DFT results

## amorphous In-Ga-Zn oxide (In:Ga:Zn = 2:1:3), O atom (neighbours Ga at 1.84 Å (which has 4 O), Zn at 1.92 Å (2 O), Zn at 2.08 Å (5 O), Zn at 2.18 Å (4 O); 3.16 Å from the defect) at an O vacancy holding two H (charge 0; as two H on metals; the missing O was bonded to 1 In and 2 Zn; nearest metals Zn at 2.2 Å, In at 2.2 Å, Zn at 2.4 Å, In at 2.9 Å and Zn at 3.2 Å)
HSE06 on r2SCAN geometries results
remark: such values missed their lab check; a learned potential made the glass
¹⁷O quadrupole coupling constant (C_Q): 3.45 MHz
quadrupolar asymmetry parameter η_Q: 0.31

## amorphous oxide with a metal composition of In:Ga:Zn = 1:3:2, O atom (bonded to 1 In, 1 Ga and 1 Zn at 1.85 to 2.14 Å), defect-free quenched configuration #1
r2SCAN with semicore states results
remark: such values missed their lab check; a learned potential made the glass
¹⁷O quadrupole coupling constant (C_Q): 4.74 MHz

## amorphous oxide with a metal composition of In:Ga:Zn = 4:2:3, O atom (bonded to 2 In, 1 Ga and 1 Zn at 1.94 to 2.38 Å), defect-free quenched configuration #4
DFT-r2SCAN results
remark: such values missed their lab check; a learned potential made the glass
¹⁷O quadrupole coupling constant (C_Q): 3.25 MHz
quadrupolar asymmetry parameter η_Q: 0.28

## amorphous InGaZnO4 cooled from the melt at 3 K/ps, O atom (bonded to 2 In and 1 Zn at 1.89 to 2.04 Å), defect-free quenched configuration #1
DFT-r2SCAN results
remark: such values missed their lab check; a learned potential made the glass
¹⁷O quadrupole coupling constant (C_Q): 5.73 MHz
quadrupolar asymmetry parameter η_Q: 0.32

## amorphous oxide with a metal composition of In:Ga:Zn = 10:1:1, O atom (bonded to 4 In; 3.67 Å from the defect) at interstitial H (charge +1; as a hydroxyl; nearest metals Ga at 2.4 Å, In at 2.6 Å, In at 2.9 Å, In at 3.1 Å and In at 3.3 Å)
LAK on r2SCAN geometries results
remark: such values missed their lab check; a learned potential made the glass; includes a lasting rearrangement of the glass
¹⁷O quadrupole coupling constant (C_Q): -2.73 MHz

## amorphous In-Ga-Zn oxide (In:Ga:Zn = 2:1:2), O atom (bonded to 1 Ga and 3 Zn at 1.90 to 2.08 Å), defect-free, quenched sample 1
r2SCAN with semicore states results
remark: such values missed their lab check; a learned potential made the glass
¹⁷O quadrupole coupling constant (C_Q): -2.52 MHz

## amorphous oxide with a metal composition of In:Ga:Zn = 1:1:2, O atom (bonded to 1 In and 3 Zn; 3.11 Å from the defect) at interstitial H (charge +1; as a hydroxyl; nearest metals Zn at 2.3 Å, In at 2.5 Å, Zn at 2.6 Å, In at 2.7 Å and Zn at 3.2 Å)
HSE06 on r2SCAN geometries results
remark: such values missed their lab check; a learned potential made the glass
¹⁷O quadrupole coupling constant (C_Q): -1.41 MHz

## In2O3 in the amorphous state, O atom (bonded to 4 In; 3.79 Å from the defect) at an O vacancy holding two H (charge 0; as two H on metals; the missing O was bonded to 4 In; nearest metals In at 1.8 Å, In at 2.4 Å, In at 2.5 Å, In at 3.1 Å and In at 3.7 Å)
HSE06 on r2SCAN geometries results
remark: such values missed their lab check; a learned potential made the glass
¹⁷O quadrupole coupling constant (C_Q): -2.89 MHz